DFT results

With r²SCAN molecular dynamics, we obtain for one impact of a neutral 25 eV Ar atom on p(2×2)-reconstructed Si(100) (initially bare, buckled dimers) after an uptake of 13.5 F atoms nm⁻² (incidence: normal, impact parameters: 0.72 Å (F, 1.0 Å above origin) and 1.81 Å (Si, 0.2 Å below origin), slab temperature: 0 K, depth origin: topmost host atom, positive downward) (remark: one trajectory, not a mean) a kinetic energy of the slab (at 1.2 fs) of 0.00 eV, a kinetic energy of the slab (at 7.1 fs) of 0.00 eV, a kinetic energy of the slab (at 13.1 fs) of 0.05 eV, a kinetic energy of the slab (at 19.6 fs) of 2.08 eV, a kinetic energy of the slab (at 21.1 fs) of 3.46 eV and a kinetic energy of the slab (at 30.2 fs) of 11.79 eV.
Calculations on one impact of a neutral 4 eV Xe atom on clean (111)-oriented platinum surface (θi = 45° from the normal, impact parameters b1 = 0.88 Å and b2 = 1.29 Å (both top-layer Pt), Ts = 0 K, depth = 0 at the topmost host atom, negative above) with r²SCAN molecular dynamics (remark: one trajectory, not a mean) yield a kinetic energy of the slab (at 149.2 fs) of 0.46 eV, a kinetic energy of the slab (at 179.2 fs) of 1.02 eV, a kinetic energy of the slab (at 215.2 fs) of 0.66 eV, a kinetic energy of the slab (at 251.2 fs) of 0.60 eV, a kinetic energy of the slab (at 323.2 fs) of 0.85 eV and a kinetic energy of the slab (at 359.2 fs) of 1.02 eV.